Computed values

With ωB97M-V//ωB97X-D3(BJ), we obtain for the gas-phase dissociative ionization e⁻ + Ir(C5Me5)(CO) → Ir(CO) + C5Me5⁺ + 2 e⁻ (remark: not checked against measurements; a ground state's spin is unsure) a thermochemical threshold energy at 0 K of 10.11 eV. With r2SCAN + one-dimensional multiphonon theory with HSE06 coupling, we obtain for a substitutional P impurity at the N site in beta-Si₃N₄ (P6₃/m) (on the N site with 3 Si neighbours at a mean 1.74 Å, net spin 1 μB at charge -1 and 0 μB at charge -2, in a metastable form at charge -2) (remark: one charge is never the lowest (negative U); such values missed their lab check badly, and real capture can be far faster) a direct multiphonon capture cross-section at 300 K (electron capture at charge -1) of 1.1e-20 cm². With r2SCAN + defect scattering theory, we obtain for a substitutional vanadium impurity at the Ti site in orthorhombic titanium silicide TiSi₂ (Fddd) (with a the shortest axis and c the longest) (remark: not checked against measurements) a residual resistivity in the dilute limit (averaged over directions) of 2.75 μΩ cm per at.%, a residual resistivity in the dilute limit (along a) of 2.78 μΩ cm per at.%, a residual resistivity in the dilute limit (along b) of 2.66 μΩ cm per at.% and a residual resistivity in the dilute limit (along c) of 2.80 μΩ cm per at.%. With transition-state theory on PBE0-D3(BJ), we obtain for the gas-phase reaction Si(nBu)(OMe)3 → SiH(OMe)3 + C4H8 (C4H8: 1-butene) (remark: not checked against measurements) a log10 of the high-pressure rate constant in s⁻¹ (200 °C) of -22.5, a log10 of the high-pressure rate constant in s⁻¹ (300 °C) of -16.4 and a log10 of the high-pressure rate constant in s⁻¹ (400 °C) of -12.0.